Task: estimate the HISS result for a 2D sheet of MnS$_{2}$O$_{6}$F$_{2}$ (No. 147) (2 ML).
Answer: ionization potential 8.7 eV